First-principles data

| crystal | system | theory | adsorption-induced work function change [eV] | highest-frequency harmonic mode of the adsorbate [cm^-1] |
|---|---|---|---|---|
| Cu(P(CH3)3)Cp adsorbed on Al-terminated θ-CuAl2(001) precovered with 15.9 Al per nm² | 1.83 nm² cell | rev-vdW-DF2 | -0.71 | 3129 |